Simulation summary

Within scalar-relativistic r²SCAN, the Zr + Os system (two neutral atoms in free space) (lowest electronic state found, relative to the separated-atom limit) (remark: not checked against measurements) is found to have a potential energy of interaction with the atoms 0.35 Å apart of 10224.6 eV, a potential energy of interaction with the atoms 0.4 Å apart of 7023.9 eV, a potential energy of interaction with the atoms 0.45 Å apart of 4924.2 eV, a potential energy of interaction with the atoms 0.5 Å apart of 3475.5 eV, a potential energy of interaction with the atoms 0.6 Å apart of 1845.5 eV and a potential energy of interaction with the atoms 0.7 Å apart of 1058.0 eV.

The reaction HfCp2Cl2 → Hf(C5H5)2Cl* + Cl* (HfCp2Cl2 = dichlorobis(cyclopentadienyl)hafnium) on Cu2O(100) with 5.6 bridging OH per 100 Å² (model for the native oxide on copper) (A = 1.43 nm², P = 10 Pa) was studied in transition-state theory on HSE06-D3(BJ)//r²SCAN+rVV10 (remark: r2SCAN+rVV10 missed its lab check on sticking probabilities; the product can fall back, so it assumes a further step that takes 1 s; with estimated vibrations), where its log₁₀ of the net reaction rate per surface site (s⁻¹) at 150 °C, side reactions ignored equals 0.8, its log₁₀ of the net reaction rate per surface site (s⁻¹) at 250 °C, side reactions ignored equals -0.9, its log₁₀ of the net reaction rate per surface site (s⁻¹) at 350 °C, side reactions ignored equals -3.2 and its log₁₀ of the net reaction rate per surface site (s⁻¹) at 450 °C, side reactions ignored equals -4.8.

Within rev-vdW-DF2//r²SCAN+rVV10, Hf(NMe2)4 adsorbed on Si0.5Ge0.5(100)-(2×1), with one H on each dimer atom (coverage 0.82 × 10¹⁴ cm⁻², molecular state) (remark: not checked against measurements; one random arrangement of the alloy) is found to have an E_ads (negative for stable adsorption) of -0.62 eV.

an isolated pair of neutral Ge and Sr atoms (lowest electronic state found, classical scattering by the repulsive part of the potential, by centre-of-mass energy) was studied in scalar-relativistic LDA (remark: not checked against measurements), where its transport cross section at 100 eV equals 4.37 Å², its transport cross section at 300 eV equals 2.65 Å², its transport cross section at 1000 eV equals 1.43 Å² and its transport cross section at 3000 eV equals 0.755 Å².

Within r²SCAN ΔSCF on HSE06 geometries, a C atom (bonded to 4 Si at 1.85 to 1.88 Å; 4.0 Å into the 4H-SiC from the interface at the Si face (0001) of 4H-SiC) in a stack of 4H-SiC slab with SiO2-covered polar surfaces (remark: atoms' shifts narrowly missed their lab check; one small model of the interface) is found to have a C 1s chemical shift from the average binding energy in the bulk-like region of the 4H-SiC of -0.29 eV.

a shorted TiN/BaTiO3/TiN ferroelectric capacitor (tetragonal P4mm film, all layers (001)-oriented) (16 cation planes thick, ending in TiO2 below and BaO above, rock-salt TiN strained to fit the film, abrupt single-domain model) was studied in spin-polarized r²SCAN+rVV10 on geometries relaxed without spin (remark: not checked against measurements; the electrode is strained by up to 6.1%), where its energy of the up-polarized state relative to the down-polarized state equals 1.01 J/m².

The reaction P-O + NH3 → P-NH2 + H-O of one molecule with one P-O bond in borophosphosilicate glass (Si28B6P4O75, B:P:Si = 3:2:14) (bond with the minimum transition-state energy among those sampled) was studied in PBE0-D3(BJ) on r²SCAN+rVV10 geometries (remark: barely checked against measurements; the glass is a bond-switching model; probably about 0.2 eV too low, to judge by coupled cluster on molecules; includes the molecule's move from another atom, where it may react more easily), where its Ea (from the molecule's lowest state next to the bond) equals 2.01 eV.

the reaction Me-amd* + HI* → HMe-amd* + I* on Ru(0001) (HMe-amd: N,N'-dimethylacetamidine, Me-amd: N,N'-dimethylacetamidinate) was studied in harmonic transition-state theory on optB88-vdW//rev-vdW-DF2 (remark: the same calculation in rev-vdW-DF2 missed its lab check on barriers), where its log10 of the forward rate coefficient in s⁻¹ per surface site at 200 °C, for unit coverages of the reactants equals 8.9, its log10 of the forward rate coefficient in s⁻¹ per surface site at 300 °C, for unit coverages of the reactants equals 9.3, its log10 of the forward rate coefficient in s⁻¹ per surface site at 400 °C, for unit coverages of the reactants equals 9.6 and its log10 of the backward rate constant in site⁻¹ s⁻¹ at 300 °C and unit coverages equals -4.4.

a wurtzite Al0.67Sc0.33N(0001) film sandwiched between two Al(111) electrodes under short-circuit boundary conditions (8 cation planes thick, ordered alloy with zigzag chains of the rarer cation, fcc Al strained to fit the film, abrupt single-domain model, with 1 N added for each outermost cation at its top interface, polarized toward the top interface, at the interface that the polarization points toward) was studied in r²SCAN+rVV10 (remark: not checked against measurements; an electrode reconstructed), where its interfacial N–Al contact density (N in the film, Al in the electrode) equals 36.2 per nm², its shortest N(film)–Al(electrode) distance equals 1.89 Å, its avg. contact length, film N to electrode Al equals 1.99 Å, its 2D density of Al_film–Al_electrode contact pairs equals 7.2 per nm², its length of the closest film–electrode Al···Al contact equals 2.72 Å and its mean interfacial contact distance d(Al–Al) between film and electrode equals 2.72 Å.

lanthanum and aluminum co-doped monoclinic Hf0.5Zr0.5O2 (P21/c) on 6.25% and 6.25% of cation sites respectively, with 3.12% of O sites vacant for charge compensation (cell and ions relaxed to zero stress, single Hf14Zr14La2Al2O62 SQS cell) was studied in DFT (LDA), where its εr^S (static, mean) equals 20.0, its lowest principal static dielectric constant at constant strain equals 17.2, its intermediate principal clamped static permittivity ε^S equals 20.5 and its maximum principal value of the clamped static dielectric tensor (constant strain) equals 22.2.

Within DFT (r2SCAN), an In atom (with a share of the trapped electrons; neighbours O at 2.09, 2.30 and 2.31 Å; nearest metal Zn at 2.66 Å; 1.48 Å from the defect) at an O vacancy (charge 0; the missing O was bonded to 2 In and 2 Zn; nearest metals In at 1.5 Å, Zn at 1.9 Å, In at 2.6 Å, Zn at 3.0 Å and Zn at 3.0 Å) in amorphous ternary oxide containing indium and zinc in a mole ratio of 1 to 2 (remark: such values missed their lab check, which had only other elements; a learned potential made the glass) is found to have a ¹¹⁵In quadrupolar coupling constant C_Q of -459 MHz and a quadrupolar asymmetry parameter ηQ of 0.80.

Within DFT (r2SCAN), titanium(III) nitride (space group Fm-3m) ([100] compression with full transverse and shear relaxation) is found to have a transverse strain perpendicular to the loading direction and to [010] at 12% compressive strain of 2.8 %.

Within ωB97M-V//ωB97X-D3(BJ), the gas-phase dissociative electron attachment e⁻ + AlH3(NHMe2) → AlH3⁻ + HNMe2 (remark: not checked against measurements) is found to have a thermochemical threshold Eth(0 K) of 1.09 eV.

Within harmonic transition-state theory on r²SCAN+rVV10//rev-vdW-DF2, the dissociation of adsorbed CH3C(C)NC into adsorbed CH2C(C)NC and H on the Co/Si-terminated CoSi(100) surface (remark: the same calculation in rev-vdW-DF2 missed its lab check on barriers; the slab's lower magnetic state isn't used) is found to have a log10 of the rate constant of the forward reaction in s⁻¹ at 200 °C of 7.7, a log10 of the rate constant of the forward reaction in s⁻¹ at 300 °C of 8.6, a log10 of the rate constant of the forward reaction in s⁻¹ at 400 °C of 9.2 and a log10 of the backward rate constant in site⁻¹ s⁻¹ at 300 °C and unit coverages of 9.6.

The reaction Si-O + H2O → Si-OH + H-O of one molecule with one Si-O bond in non-crystalline Hf2Si2O5N2 (a single typical 1.59 Å bond between the attacked Si (bound to 3 O, 1 N) and the leaving O (bound to 2 Si, bond angle 171°)) was studied in PBE0-D3(BJ) on r²SCAN+rVV10 geometries (remark: barely checked against measurements; a learned potential made the glass; other bonds change too; probably about 0.2 eV too low, to judge by coupled cluster on molecules; the search is unsure in glasses with a metal; the highest of 2 saddles; includes the molecule's move from another atom, where it may react more easily; the attacked bond doesn't fully break; a higher saddle may lie on the way), where its Ea (from the molecule's lowest state next to the bond) equals 2.80 eV.

Within transition-state theory on r²SCAN+rVV10, the reaction N-H* + MoCl5 → N-MoCl4* + HCl at a full inhibitor layer of 2,2,6,6-tetramethyl-3,5-heptanedione (enol) (bound by Hthd + NH2* → C11H19O2* + NH3; 1.7 per nm²), less one molecule per cell, on amorphous Si3N4 with 4.3 NH2 and 4.3 NH per nm² (1.16 nm² cell, gas at 10 Pa) (remark: not checked against measurements; an unconfirmed saddle; its edge-sharing tetrahedra may be unusually reactive; one patch of a glass that a learned potential made; the adsorbed precursor is ionized, so this holds only at about one per cell; the reference layer relaxed to a lower form; the slab has a lower form; with estimated vibrations) is found to have a log₁₀ of the net reaction rate per surface site (s⁻¹) at 250 °C, side reactions ignored of 4.1, a log₁₀ of the net reaction rate per surface site (s⁻¹) at 400 °C, side reactions ignored of 3.8 and a log₁₀ of the net reaction rate per surface site (s⁻¹) at 550 °C, side reactions ignored of 3.4.